DFT results

Calculations on an O atom (bonded to C, and to 2 Mo of the surface) of intact adsorbed CF3COOH on clean Mo(110) (adsorbed at a surface density of 0.89 × 10¹⁴ per cm²) with PBEsol ΔSCF on r²SCAN+rVV10 geometries (remark: its lab check passed, but had no case like this) yield a core-level O 1s binding energy (from the Fermi level, calibrated to one measured line) of 531.62 eV.

With harmonic transition-state theory on r²SCAN+rVV10//rev-vdW-DF2, we obtain for the reaction Mo((CH3)3CN)2(N(CH3)2)2* → Mo((CH3)3CN)(N(CH3)2)2* + (CH3)3CN* on Si-terminated Mo3Si(110) (remark: the same calculation in rev-vdW-DF2 missed its lab check on barriers; the barrier may be far too high, as the path may not begin at the reactant's lowest pose) a log10 of the forward rate constant in s⁻¹ (200 °C) of -1.8, a log10 of the forward rate constant in s⁻¹ (300 °C) of 0.7, a log10 of the forward rate constant in s⁻¹ (400 °C) of 2.4, a log10 of the backward rate constant in s⁻¹ (300 °C, per site at unit coverages) of -7.2 and a log10 of the reaction probability per collision from the gas (300 °C) of 0.0.

With PBEsol ΔSCF on r²SCAN+rVV10 geometries, we obtain for an F atom (in F5Mo; bonded to Mo, and to Ru of the surface) of reacted MoF6 (split into F5Mo (on Al and Ru) and F (on Al and Ru)) on clean RuAl(110) (adsorbed at a surface density of 1.00 × 10¹⁴ per cm²) (remark: its lab check passed, but had no case like this; other products may be lower) a core-level F 1s binding energy (from the Fermi level, calibrated to one measured line) of 684.42 eV.

With r2SCAN, we obtain for a free-standing (110) nanofilm (thickness 1.05 nm) of rhodium aluminide (RhAl) (space group Pm-3m) (5 atomic planes, ordered array of 8 O adatoms per nm² on the upper surface) a height of O above the film's highest atom of 0.87 Å, a shortest distance from adsorbed O to Al of 1.77 Å and a shortest distance from adsorbed O to Rh of 2.21 Å.

Calculations on an O atom (bonded to 1 Ga and 2 Zn; 3.21 Å from the defect) at interstitial H (charge +1; as a hydroxyl; nearest metals Ga at 2.5 Å, Zn at 2.6 Å, In at 2.7 Å, Zn at 2.8 Å and In at 3.0 Å) in amorphous phase of In-Ga-Zn-O with 2:1:1 cation stoichiometry with r2SCAN (remark: such values missed their lab check; a learned potential made the glass; includes a lasting rearrangement of the glass) yield a quadrupole coupling C_Q of ¹⁷O of 3.94 MHz and a field-gradient asymmetry η of 0.80.

Calculations on wurtzite-structure ZnO with 4.17% cation-site occupancy by scandium and 2.08% charge-compensating metal-site vacancies (no applied stress, one SQS realization with cell contents Zn45Sc2O48) with HSE06 (remark: the same calculation in r2SCAN+rVV10 missed its lab check) yield an optical permittivity perpendicular to c of 3.68 and an optical permittivity along c of 3.72.

Calculations on gaseous TaCl(NMe2)⁻ (triplet, anion of: chloro(dimethylamido)tantalum) with ωB97M-V//ωB97X-D3(BJ) (remark: the singlet is spin-contaminated, so the true gap is probably about twice this; a ground state's spin is unsure) yield an electronic energy of the singlet relative to the triplet of 0.32 eV.

With transition-state theory on HSE06-D3(BJ)//r²SCAN+rVV10, we obtain for the reaction N-H* + Hf(NEtMe)4 → N-Hf(NEtMe)3* + HNEtMe (Hf(NEtMe)4 = tetrakis(ethylmethylamido)hafnium) on a-Si2N2O (NH2: 1.7 nm⁻², OH: 3.4 nm⁻², NH: 3.4 nm⁻²) (supercell area 1.18 nm², p_gas = 10 Pa) (remark: r2SCAN+rVV10 missed its lab check on sticking probabilities; crowded by its periodic images; its edge-sharing tetrahedra may be unusually reactive; one patch of a glass that a learned potential made; the slab has a lower form; with estimated vibrations) a log10 of the net rate per site in s⁻¹, ignoring competing reactions (150 °C) of 1.2, a log10 of the net rate per site in s⁻¹, ignoring competing reactions (250 °C) of -0.9, a log10 of the net rate per site in s⁻¹, ignoring competing reactions (350 °C) of -2.3 and a log10 of the net rate per site in s⁻¹, ignoring competing reactions (450 °C) of -3.3.

With r2SCAN, we obtain for an O atom (bonded to 2 In and 1 Ga; 3.98 Å from the defect) at interstitial H (charge -1; as H on metal; nearest metals Ga at 1.6 Å, Ga at 2.5 Å, Ga at 2.5 Å, In at 2.9 Å and Ga at 3.2 Å) in a-InGaO (In:Ga = 1:1) (remark: not checked against measurements; a learned potential made the glass; usually not the lowest form at this charge; without the cell's charged background, about 0.2 eV higher per unit of positive charge; with the core hole its sign may differ) an initial-state O 1s binding-energy shift (relative to its element's mean in the defect-free film) of -0.20 eV and an initial-state O 1s binding-energy shift (relative to the same atom without the defect) of 0.04 eV.

Calculations on polar orthorhombic (Pca21) Hf0.5Zr0.5O2 with Sc on 6.25% of the cation sites and compensating vacancies on 1.56% of the O sites ((111) film at -3% biaxial strain, one quasi-random Hf15Zr15Sc2O63 cell, single domain, axis 1 the long one and 3 along the polarization as counted from fluorite) with r2SCAN (remark: not checked against measurements) yield an elastic constant C44 of 86 GPa, an elastic constant C55 of 89 GPa and an elastic constant C66 of 126 GPa.

With scalar-relativistic MP2, we obtain for a two-atom system of uncharged P and Te in free space (collision: head-on, energy: CM frame, electronic state: lowest found) (remark: not checked against measurements) a distance of closest approach (at 1000 eV) of 0.571 Å.

Calculations on interstitial iron in ordered Ga0.125Al0.875N (space group Cm) (ordered alloy) with r2SCAN yield a distance from the Fe atom to its nearest neighbour, N (charge +3) of 2.00 Å, a distance from the Fe atom to its nearest neighbour, N (charge +2) of 2.09 Å, a distance from the Fe atom to its nearest neighbour, N (charge +1) of 2.06 Å, a distance from the Fe atom to its nearest neighbour, N (charge 0) of 1.98 Å and a distance from the Fe atom to its nearest neighbour, N (charge -1) of 1.87 Å.

With PBE0-D4//rev-vdW-DF2, we obtain for solid Ti(C14H25N2)2(NMe2)2 (C14H25N2 has SMILES CC(=NC1CCCCC1)[N-]C1CCCCC1) (molecular lattice, space group P21, primitive-cell Z = 2) (remark: the same calculation in rev-vdW-DF2 missed its lab check on differences between like compounds) a static sublimation energy (no vibrations) of 137.3 kJ/mol, a sublimation enthalpy at 298 K (estimated as the static energy minus 2RT) of 132.3 kJ/mol and a D4 dispersion part of the static sublimation energy of 166.9 kJ/mol.

With ωB97M-V with measured sublimation enthalpies and rev-vdW-DF2's formation energy of the solid, we obtain for the reaction 5 Mo((CH3)3CN)2(N(CH3)2)2(g) + 3 SiCl4(g) → Mo5Si3(s) + 10 CH3C(CH2)CH3(g) + 10 CH3NCH2(g) + 4 H2(g) + 5 N2(g) + 12 HCl(g) (remark: this method missed its lab check) a reaction enthalpy at 298 K of 14.43 eV.

Calculations on wurtzite-type GaN with zinc substituted on 25% and silicon on 25% of the cation sites (zero pressure, single Ga24Zn12Si12N48 SQS realization, uniform (no nucleation or domain walls) switching through the layered hexagonal structure) with r²SCAN+rVV10 yield a mean travel of the anions relative to the cations of 1.267 Å and an effective charge of an anion over its travel of -2.96 e.

Calculations on H2 adsorbed on amorphous SiO2 with 4.1 OH per nm², carrying the product of O-H* + Mo(C6H6)2 → O-Mo(C6H6)(C6H6·H)* (supercell area 1.45 nm², p_gas = 10 Pa) with transition-state theory on ωB97M-V//r²SCAN+rVV10 (remark: not checked against measurements; one patch of a glass that a learned potential made; the precursor's own reaction is doubtful; the slab has a lower form) yield a log10 of the equilibrium fractional coverage by the intact molecule, ignoring reactions (250 °C) of -7.9.

With HSE06-D3(BJ)//r²SCAN+rVV10 with a ωB97M-V cluster correction, we obtain for the reaction H2(g) + Cl* → H* + HCl(g) (exchange with a surface group; the two bonds swap partners) at a surface Ge atom next to Si on Si(001)-(2×1):Cl (lateral cell area of 2.36 nm²) (remark: not checked against measurements; other bonds change too) an activation barrier (from the adsorbed state) of 1.82 eV, a transition-state energy (relative to the separated reactants) of 1.78 eV and a reverse barrier (from the adsorbed products) of 1.44 eV.

Calculations on a (111) superlattice of perovskite SrTiO3 and LaAlO3 (1 and 1 cation planes in turn, stress-free, space group I-4, pseudocubic axes a ≤ b ≤ c, single domain at 0 K and fixed strain) with LDA (remark: the same calculation in r2SCAN+rVV10 missed its lab check; omits the quantum motion that keeps real SrTiO3 non-polar) yield a permittivity between fields of ±1 MV/cm (normal to the layers) of 40.9, a polarization induced by 1 MV/cm (normal to the layers, in the stiffer sense) of 3.47 μC/cm², an energy density stored at 1 MV/cm (normal to the layers, in the stiffer sense) of 1.73 J/cm³, a polarization induced by 1 MV/cm (normal to the layers, in the softer sense) of 3.60 μC/cm² and an energy density stored at 1 MV/cm (normal to the layers, in the softer sense) of 1.81 J/cm³.

Calculations on rutile TiO2 with 2 Ti replaced by Al and 1 oxygen vacancy in a supercell of 16 formula units (lowest arrangement found, (001) film at -1% biaxial strain, space group Fmm2, the ideal rutile cell's axes a ≤ b, single domain at 0 K and fixed strain) with r²SCAN+rVV10 with PBEsol's Born charges and ε∞ (remark: this method missed its lab check; the rutile cell can't hold a distortion that may lower it; a very soft mode makes the permittivity uncertain normal to the film; functionals disagree on whether it's polar; the cell is polar, so this may be a frozen ferroelectric's response; undoped rutile TiO2 comes out much too soft) yield a mean static permittivity of 196, a static permittivity normal to the film of 433, a static permittivity along a of 77.2, a static permittivity along b of 77.2 and a static permittivity along c of 433.

Calculations on gaseous PCl2(NCO) (name: dichloro(isocyanato)phosphine) with ωB97X-D3(BJ) yield a Hirshfeld charge on the P atom of 0.28 e, a Hirshfeld charge on each Cl atom of -0.08 e and a Hirshfeld charge on the isocyanato ligand of -0.12 e.

Calculations on interstitial sulfur in α-alumina (space group R-3c) (ground-state configuration along the migration path) with HSE06 (remark: a rival form or path lies close; not checked against measurements) yield a relaxation volume (charge +2, Fermi level at the valence band top) of 19.9 Å³ and a relaxation volume (charge +2, Fermi level at the conduction band bottom) of 36.4 Å³.

Calculations on Ti on Ga's site in zinc-blende GaAs (space group F-43m) (in its lowest form at each charge) with HSE06 yield an isotropic principal value of the elastic dipole (positive if it expands the crystal) (charge +1, Fermi level at the valence band top) of 2.4 eV.

With HSE06, we obtain for molybdenum substituting for gallium in gallium nitride (GaN) (lowest-energy configuration for each charge state) (remark: not checked against measurements) a transition level above valence band (+3/+2) of 0.83 eV, a pressure coefficient of the transition level's height above the valence band (+3/+2) of -16 meV/GPa and a pressure coefficient of the transition level's depth below the conduction band (+3/+2) of 54 meV/GPa.

With PBEsol on HSE06 geometries, we obtain for interstitial vanadium (V, which isn't a vacancy) in diamond cubic Si (space group Fd-3m) (charge +1, spin 2, about D2d symmetry) (remark: the ground state is unsure; not a gapped ground state in this method) a net spin on all the Si atoms of 1.97 electrons and a net spin on all the V atoms of 2.03 electrons.